Computed values

[r2SCAN] Ca3Fe2Cu2As4 (space group P2/c): average net Bader charge per Ca atom = 1.43 e, average net Bader charge per Fe atom = 0.59 e, average net Bader charge per Cu atom = -0.15 e, average net Bader charge per As atom = -1.29 e
[r2SCAN] CaCu3O(PO4)3 (space group P21/m): average net Bader charge per Ca atom = 1.69 e, average net Bader charge per Cu atom = 1.53 e, average net Bader charge per P atom = 3.87 e, average net Bader charge per O atom = -1.38 e
[r2SCAN] SrPd3Ga5 (space group Cmcm): reflectance at a wavelength of 450 nm = 49 %, reflectance at a wavelength of 550 nm = 58 %, reflectance at a wavelength of 633 nm = 65 %, reflectance at a wavelength of 650 nm = 66 %
[r2SCAN] magnesium orthogermanate (space group Fddd): hole effective mass along the a axis = 0.86 mₑ, hole effective mass along the c axis = 3.8 mₑ, hole mass along the b-axis = 6.5 mₑ
[r²SCAN+U+rVV10] Mn5FeO12 (space group C2/m): hole effective mass at 2° from the a axis = 2.5 mₑ, hole mass along the b-axis = 4.6 mₑ, hole eff. mass (2° from ab-plane normal) = 40 mₑ
[r2SCAN] ScPtGa2 (space group Cmcm): volume-normalized absorption cross section of a small nanosphere in water (400–700 nm) = 15 μm²/μm³, volume-normalized absorption cross section of a small nanosphere in water (700–1350 nm) = 5.4 μm²/μm³
[r2SCAN] HfNiIrSn (space group F-43m), 193Ir Mössbauer spectrum: isomer shift at Ir nuclei with respect to a metallic Ir absorber = 0.52 mm/s, Ir quadrupole splitting = 0.00 mm/s
[r2SCAN] HfZr3 (space group Imm2): maximum ρλ over the transport axes = 16.1 ×10⁻¹⁶ Ω m²
[r2SCAN] NiAuZn2 (space group P4/mmm): imaginary dielectric function ε_2 (interband only) at 0.5 eV = 54, imaginary dielectric function ε_2 (interband only) at 0.75 eV = 15, imaginary dielectric function ε_2 (interband only) at 1 eV = 7.6, imaginary dielectric function ε_2 (interband only) at 1.25 eV = 7.5, imaginary dielectric function ε_2 (interband only) at 1.5 eV = 9.2, imaginary dielectric function ε_2 (interband only) at 2 eV = 7.3
[r2SCAN] Ba2Zn4Al3Sn (space group P-4m2): imaginary dielectric function ε_2 (interband only) at 3 eV = 14, imaginary dielectric function ε_2 (interband only) at 5 eV = 5.0
[r²SCAN+rVV10] Sb2O2S (space group P21/m): S-site V_zz = -15.2 ×10²¹ V/m², S quadrupolar asymmetry parameter η_Q = 0.13, magnitude of the S quadrupole coupling constant = 25.5 MHz, highest S NQR frequency = 12.8 MHz
[r2SCAN] Mg2ZnS3 (space group Cc): conduction-band density-of-states effective mass = 0.26 mₑ, N_c at room temperature = 3.3e+18 cm^-3, energy of the next conduction band above the lowest one = 1.09 eV, m_h = 1.3 mₑ, valence band DOS mass = 3.3 mₑ, effective valence band density of states (300 K) = 1.5e+20 cm^-3
[r2SCAN] Mg5RhCu4 (space group P4/mmm): stiffness coefficient c11 = 116 GPa, stiffness coefficient c12 = 71.8 GPa, stiffness coefficient c13 = 67.9 GPa, stiffness coefficient c33 = 112 GPa, stiffness coefficient c44 = 68.1 GPa, stiffness coefficient c66 = 74.4 GPa
[r²SCAN+rVV10] Tl2AgAsCl6 (space group I4/m): calculated energy gap = 1.7 eV
[r²SCAN+rVV10] C11H15N3O7 (space group P-1): electron effective mass along [100] = 3.6 mₑ
[r2SCAN] La2Ir3Ga (space group R-3m): imaginary dielectric function ε_2 (interband only) at 3 eV = 19, imaginary dielectric function ε_2 (interband only) at 5 eV = 8.9